Computed values

| Crystal | Symmetry | Functional | Mean electron effective mass [electron masses] |
|---|---|---|---|
| tetragonal BaK₂SbH | P4/mmm, No. 123 | r2SCAN+rVV10 | 0.43 |
| Ca2CuScO3Se | P4/nmm | DFT-r2SCAN | 0.37 |
| trigonal GaInGeF₆ | P3m1, No. 156 | r2SCAN+rVV10 | 1.10 |
| trigonal SnAgLiCl₆ | P3̄1c, No. 163 | DFT-r2SCAN | 0.62 |